Q: What does r²SCAN+rVV10 give for HgIn2Te2 [P21/m]?
A: The average interband contribution to Im(ε) in the 800–2500 nm range is 17.

Q: What does r²SCAN give for Ta5Nb2 [I4/mmm]?
A: The Ta 5d contribution to N(E_F) in states per eV per Ta atom is 1.08 and the Nb 4d contribution to N(E_F) in states per eV per Nb atom is 1.12.

Task: estimate the r²SCAN result for Zr5Al11 [P4mm].
Answer: ħω_p 3.33 eV, root-mean-square Fermi velocity 4.80 ×10⁵ m/s, figure of merit ρ_0λ 22.7 ×10⁻¹⁶ Ω m², ω_p,min 1.90 eV, maximum plasma frequency 3.86 eV and best-axis ρλ 17.0 ×10⁻¹⁶ Ω m²

Task: estimate the r²SCAN result for HfRuRhGe [I-4m2].
Answer: ρλ figure of merit along the worst transport axis 102 ×10⁻¹⁶ Ω m²

Q: What does r²SCAN give for CaPdSn4 [P21/m]?
A: The reflectivity (450 nm) is 66 %, the reflectivity (550 nm) is 69 %, the reflectivity (633 nm) is 71 % and the reflectivity (650 nm) is 72 %.

Q: What does r²SCAN give for Sr2ZnO2BrCl [I4mm]?
A: The DOS effective mass m_d* of the conduction band is 0.40 m₀, the effective density of states in the conduction band at 300 K is 6.4e+18 per cm³, the E_CB2 − E_CB1 is 1.12 eV, the m_h is 0.74 m₀, the hole DOS mass m_dh is 1.9 m₀ and the effective density of states in the valence band at 300 K is 6.5e+19 per cm³.

Q: What does r²SCAN give for Al2TeS4 [I4/m]?
A: The occupied S 3p band center relative to the valence band maximum is -3.03 eV.

Task: estimate the HSE06 result for Zn2TeS [P-4m2].
Answer: theoretical minimum direct band gap 1.91 eV, theoretical E_g^SOC 1.66 eV and theoretical smallest direct gap including spin–orbit coupling (SOC) 1.66 eV
Measurements on ZnS0.5Te0.5 (alloy) find a band gap of 2.36 eV.

Task: estimate the r²SCAN+rVV10 result for K2CdGeBr6 [R3].
Answer: theoretical electronic band gap 2.01 eV

Task: estimate the r²SCAN result for 99Ru Mössbauer spectroscopy of NiRu2Pt2 [I4/mmm].
Answer: Ru isomer shift δ (vs. Ru metal) -0.06 mm/s, nuclear quadrupole coupling constant of ruthenium -0.02 mm/s, principal EFG component V_zz at the Ru site -0.20 ×10²¹ V/m² and asymmetry parameter η of the Ru EFG tensor 0.00

Task: estimate the r²SCAN+rVV10 shifted to the HSE06 gap result for YInTe2 [P3m1].
Answer: refractive index extrapolated to infinite wavelength 2.98, ε_∞ 8.87, refractive index n (λ = 589 nm) 3.88, zero-frequency electronic birefringence Δn(0) 0.277, birefringence at a wavelength of 589 nm 0.988 and optical absorption edge at 1 μm⁻¹ (direct transitions only) 2.11 eV

Task: estimate the r²SCAN result for Ce2Ru2Sn [Cmmm].
Answer: Bader volume averaged over Ce sites 19.7 Å3, Bader volume averaged over Ru sites 20.4 Å3 and Bader volume averaged over Sn sites 29.9 Å3